DFT results

Crystal & Space group & Case & Functional & Remark & Result & measured \\
\hline
tetragonal Zr$_{3}$Nb$_{2}$Sn$_{2}$Si & No. 87 & - & r²SCAN & - & volume 20 Å³/atom & - \\
monoclinic Fe$_{3}$Se$_{4}$ & No. 12 & (101) facet & r²SCAN & - & surface energy 0.1 J/m2 & - \\
monoclinic V$_{5}$O$_{8}$ & No. 9 & - & r2SCAN+U & - & energy of formation -2.5 eV/atom & - \\
orthorhombic Sr$_{3}$O$_{2}$ & No. 70 & - & r²SCAN & - & energy of formation -2.2 eV/atom & - \\
rhombohedral Th$_{3}$Sb$_{3}$As & No. 161 & - & r2SCAN+rVV10 & - & net moment 0.0 μB/atom & - \\
triclinic TiIrF$_{5}$ & No. 2 & - & r2SCAN+U+rVV10 & - & density 6.39 g/cm³; energy above competing phases 85 meV/atom; states at Fermi level 0.23 per eV per atom & - \\
orthorhombic Ba$_{2}$La$_{4}$CuPtO$_{10}$ & No. 65 & - & r2SCAN+U & the magnetic order is undecided & net moment 0.1 μB/atom & - \\
monoclinic NiIn$_{2}$SnO$_{6}$ & No. 14 & - & r2SCAN+U & - & volume 11 Å³/atom & - \\
monoclinic ScIn$_{5}$S$_{4}$ & No. 6 & - & r2SCAN+rVV10 & - & volume 25 Å³/atom & - \\
CoSbO3 & Pc & - & r2SCAN+U+rVV10 & - & volume 12 Å³/atom & - \\
monoclinic W$_{2}$O$_{5}$ & No. 8 & - & r2SCAN+U & - & net moment 0.0 μB/atom & - \\
orthorhombic V$_{3}$Co$_{2}$NiSi$_{3}$ & No. 38 & (122) facet & r²SCAN & - & surface energy 2.4 J/m2 & - \\
BCN & Imm2 & - & r²SCAN & - & energy of formation -0.8 eV/atom & - \\
Bi2Se3 & C2/m & - & r2SCAN+D4 & - & density 6.98 g/cm³; energy above competing phases 11 meV/atom & Bi2Se3 (R-3m): density = 7.51 g/cm³ (298 K) \\
TiP-type HfAs & - & - & r²SCAN & - & energy of formation -1.2 eV/atom & - \\
tetragonal Na$_{2}$SrSnSe$_{4}$ & No. 121 & (100) facet & r2SCAN+rVV10 & - & surface energy 0.4 J/m2 & - \\